Simulation summary

| formula | symmetry | theory | result |
|---|---|---|---|
| Tl2UPuS4 | #10 | r2SCAN+rVV10 | states at the Fermi level per eV per atom of its element (Tl 6s) 0.001; states at the Fermi level per eV per atom of its element (Tl 6p) 0.039; states at the Fermi level per eV per atom of its element (U 6d) 0.15; states at the Fermi level per eV per atom of its element (U 5f) 0.49; states at the Fermi level per eV per atom of its element (Pu 6d) 0.071; states at the Fermi level per eV per atom of its element (Pu 5f) 1.64 |
| Ti2PtC | #166 | r2SCAN meta-GGA | states at the Fermi level per eV per atom of its element (Ti 3d) 0.79; states at the Fermi level per eV per atom of its element (Pt 5d) 0.30; states at the Fermi level per eV per atom of its element (C 2p) 0.069 |
| LaIrPtGe2 | #129 | r2SCAN meta-GGA | states at the Fermi level per eV per atom of its element (La 5d) 0.53; states at the Fermi level per eV per atom of its element (La 4f) 0.067; states at the Fermi level per eV per atom of its element (Ir 5d) 0.25; states at the Fermi level per eV per atom of its element (Pt 5d) 0.19; states at the Fermi level per eV per atom of its element (Ge 4s) 0.049; states at the Fermi level per eV per atom of its element (Ge 4p) 0.24 |
| Sc3AgC | #140 | r2SCAN meta-GGA | states at the Fermi level per eV per atom of its element (Sc 3d) 1.21; states at the Fermi level per eV per atom of its element (Ag 4d) 0.059; states at the Fermi level per eV per atom of its element (C 2p) 0.13 |
| Zr2Ir2Ga | #71 | r2SCAN meta-GGA | states at the Fermi level per eV per atom of its element (Zr 4d) 1.01; states at the Fermi level per eV per atom of its element (Ir 5d) 0.37; states at the Fermi level per eV per atom of its element (Ga 4s) 0.057; states at the Fermi level per eV per atom of its element (Ga 4p) 0.41 |
| Zr2WMn3 | #166 | r2SCAN meta-GGA | states at the Fermi level per eV per atom of its element (Zr 4d) 0.37; states at the Fermi level per eV per atom of its element (W 5d) 0.38; states at the Fermi level per eV per atom of its element (Mn 3d) 0.63 |
| CuCr2PuO8 | Cmmm | r2SCAN+U | states at the Fermi level per eV per atom of its element (Cu 3d) 0.80; states at the Fermi level per eV per atom of its element (Cr 3d) 0.57; states at the Fermi level per eV per atom of its element (Pu 6d) 0.034; states at the Fermi level per eV per atom of its element (Pu 5f) 0.41; states at the Fermi level per eV per atom of its element (O 2p) 0.22 |
| MgCo4Sn6 | #121 | r2SCAN meta-GGA | states at the Fermi level per eV per atom of its element (Co 3d) 0.78; states at the Fermi level per eV per atom of its element (Sn 5s) 0.031; states at the Fermi level per eV per atom of its element (Sn 5p) 0.18 |
| Ba2CuAu3Ge4 | #115 | r2SCAN meta-GGA | states at the Fermi level per eV per atom of its element (Ba 5d) 0.39; states at the Fermi level per eV per atom of its element (Cu 3d) 0.16; states at the Fermi level per eV per atom of its element (Au 5d) 0.12; states at the Fermi level per eV per atom of its element (Ge 4s) 0.054; states at the Fermi level per eV per atom of its element (Ge 4p) 0.53 |
| BaSn2Ge2 | #139 | r2SCAN meta-GGA | states at the Fermi level per eV per atom of its element (Ba 5d) 0.38; states at the Fermi level per eV per atom of its element (Sn 5s) 0.072; states at the Fermi level per eV per atom of its element (Sn 5p) 0.26; states at the Fermi level per eV per atom of its element (Ge 4s) 0.068; states at the Fermi level per eV per atom of its element (Ge 4p) 0.24 |
| BaFeSi3 | I4mm | r2SCAN meta-GGA | states at the Fermi level per eV per atom of its element (Ba 5d) 0.28; states at the Fermi level per eV per atom of its element (Fe 3d) 1.03; states at the Fermi level per eV per atom of its element (Si 3p) 0.32 |
| CuAuSn3 | P-1 | r2SCAN meta-GGA | states at the Fermi level per eV per atom of its element (Cu 3d) 0.094; states at the Fermi level per eV per atom of its element (Au 5d) 0.094; states at the Fermi level per eV per atom of its element (Sn 5s) 0.097; states at the Fermi level per eV per atom of its element (Sn 5p) 0.44 |
| Hf2Ti2C3 | #12 | r2SCAN meta-GGA | states at the Fermi level per eV per atom of its element (Hf 5d) 0.39; states at the Fermi level per eV per atom of its element (Ti 3d) 0.65; states at the Fermi level per eV per atom of its element (C 2p) 0.071 |
| Zr2Cu3Zn4 | #69 | r2SCAN meta-GGA | states at the Fermi level per eV per atom of its element (Zr 4d) 1.59; states at the Fermi level per eV per atom of its element (Cu 3d) 0.19; states at the Fermi level per eV per atom of its element (Zn 3d) 0.018 |
| Sc5Sn4 | P63/mcm | r2SCAN meta-GGA | states at the Fermi level per eV per atom of its element (Sc 3d) 0.85; states at the Fermi level per eV per atom of its element (Sn 5s) 0.012; states at the Fermi level per eV per atom of its element (Sn 5p) 0.32 |
| Sc3Cu8Zn | R3m | r2SCAN meta-GGA | states at the Fermi level per eV per atom of its element (Sc 3d) 1.11; states at the Fermi level per eV per atom of its element (Cu 3d) 0.16; states at the Fermi level per eV per atom of its element (Zn 3d) 0.006 |